We ran r²SCAN+rVV10 on YZrIrO6 [Pca21] and found that its atomic volume is 12.1 Å3/atom.